## 4H-SiC (space group P63mc), Si on C's site next to Ti on Si's site, 4H polytype, charge 0, on the C site with 4 Si at 1.89 Å and the Si site with 4 C at 1.88 to 1.89 Å
r²SCAN results
remark: such values missed their lab check
initial-state C 1s core-level binding-energy shift relative to the perfect crystal, averaged over 3 atoms 2.3 Å from the defect center: -0.40 eV
initial-state ΔE$_B$(C 1s) w.r.t. perfect crystal (avg. of 4 atoms at r = 3.5 Å from defect center, lower-valued of 2 site types at this r): -0.09 eV
initial-state ΔE$_B$(C 1s) w.r.t. perfect crystal (one atom at r = 3.5 Å from defect center, higher-valued of 2 site types at this r): 1.00 eV